Q: What does DFT (PBEsol) give for Ga2AsSb (P3m1)?
A: The ΔHf is -0.17 eV per atom.

Q: What does r2SCAN meta-GGA give for LiTlF₄ (R-3m) (remark: doubtful: it includes the strain energy of another functional's geometry)?
A: The ΔHf is -2.33 eV per atom.

Q: What does DFT (PBE) give for Zr₆Mn₇Ga₈Sn₈ (I4/mmm)?
A: The ΔHf is -0.14 eV per atom.

Task: estimate the DFT-LDA result for NbTa (Pm-3m).
Answer: ΔHf 0.00 eV per atom

Task: estimate the r2SCAN meta-GGA result for Ba₂HgZnO₄ (P4/mmm) (remark: doubtful: it includes the strain energy of another functional's geometry).
Answer: ΔHf -1.98 eV per atom

Task: estimate the PET-OMat-S (machine-learned potential) result for B₃NAsSb (P3m1).
Answer: ΔHf 0.50 eV per atom

Q: What does DFT (PBE) give for Ho₆Ni₂Sn (Immm)?
A: The ΔHf is -0.42 eV per atom.

Q: What does r2SCAN meta-GGA give for PtNi3Ti2Si2 (Pm) (remark: doubtful: it includes the strain energy of another functional's geometry)?
A: The ΔHf is -0.65 eV per atom.